Computed values

r²SCAN+rVV10 gives the etch step (*Ge)2(*GeH)GeH + HF(g) + H2O(g) → (*Ge)2GeHF + *GeH2 + H2O(g) (HF breaking the Ge-Ge dimer bond, with H2O as the proton's relay) on H-terminated Ge(100)-(2×1) (one H per dimer atom) (1.28 nm² cell) a Ge-F distance at the transition state (a bond that the reaction forms) of 2.01 Å, a O-H distance at the transition state (a bond that the reaction forms) of 1.23 Å, a Ge-H distance at the transition state (a bond that the reaction forms) of 2.58 Å, a scissile F–H bond length in the transition structure of 1.12 Å, a scissile O–H bond length in the transition structure of 0.98 Å and a TS bond distance of the Ge–Ge bond cleaved in the reaction of 3.39 Å. r²SCAN+rVV10 predicts that the etch step (*Ge)2(*SiH)GeH + HF(g) → (*Ge)2(*SiH)GeF + H2(g) (HF replacing H) on Si$_{0.5}$Ge$_{0.5}$(100)(2×1) with one H per dimer atom (1.22 nm² cell) (remark: one random arrangement of the alloy) has a r(Ge-F) at the TS, bond formed of 2.16 Å, a H-H distance at the transition state (a bond that the reaction forms) of 0.90 Å, a F-H separation at the saddle point (bond broken in the reaction) of 1.34 Å, a Ge-H separation at the saddle point (bond broken in the reaction) of 1.89 Å and a lower bound on the magnitude of the transition-state imaginary frequency of 959 cm-1. r²SCAN+rVV10 gives the etch step (*Si)GeF3 + HF(g) + H2O(g) → *SiH + GeF4(g) + H2O(g) (HF breaking the last Ge-Si back bond, with H2O as the proton's relay) on mono-H-terminated Si(111), one H per top-layer Si (1.15 nm² cell) a r(Ge-F) at the TS, bond formed of 1.78 Å, a r(O-H) at the TS, bond formed of 0.98 Å, a r(Si-H) at the TS, bond formed of 1.82 Å, a F-H separation at the saddle point (bond broken in the reaction) of 3.45 Å, an O-H separation at the saddle point (bond broken in the reaction) of 1.34 Å and a Ge-Si separation at the saddle point (bond broken in the reaction) of 2.59 Å.